Computed values

1. Sr₉Cu₂Zn₄O₁₄ (space group C2/m, monoclinic): r2SCAN shear modulus G 43 GPa, Young's modulus 112 GPa
2. Ba₄Hf₃TiO₁₂ (space group P4/mmm, tetragonal): HSE06 calculated band gap 3.38 eV
3. Hg₄SeS₃ (space group P-43m, cubic): r2SCAN bulk modulus B 55 GPa
4. Dy₂Pd₂Ga (space group Immm, orthorhombic): r2SCAN crystallographic density Dx 9.89 g/cc, energy above the convex hull of competing phases 39 meV per atom, total DOS at the Fermi energy 0.53 per eV per atom
5. Fe7Ti3O15 (space group P-1), gap: own, wavelength: 589, thickness: 50: r2SCAN+U with independent particles and r2SCAN+U's gap, at long wavelengths n(0) (IPA) 2.47, zero-frequency birefringence at the independent-particle level 0.197
6. V₅C₂ (space group C2/c, monoclinic), (310) slab: r2SCAN γ_surf 2.93 J m⁻²
7. La₂Sc₂O₅ (space group Imma, orthorhombic): r2SCAN E_f -3.46 eV per atom
8. ZnGa₂TeS₃ (space group P2/m, monoclinic): r2SCAN+rVV10 shear modulus G 19 GPa, Young's modulus 49 GPa